DFT results

Ir₄Rh [R-3m], (10-11) slab, 7.0 Å film by vdW-DF-C09 → E_vac − EF 4.95 eV
ZrCuGa [Pnma], (100) surface, 9.7 Å film by DFT-LDA → E_vac − EF 4.88 eV